Calculated properties

B3LYP-D4/C-PCM with no outer waters run on [Mg(C6H5O2)(H2O)4]+ in water, octahedral, singlet, ligand bound by 1 phenolic O and 1 phenolic OH, protonated at coordinated phenolic O; ligand, in any protonation state: catecholate finished: Mg–O bond length to the phenolic donor = 1.999 Å, bond length from Mg to the ligand's phenolic OH = 2.130 Å, d_min(Mg–OH2) = 2.080 Å, maximum Mg–O distance to coordinated water = 2.118 Å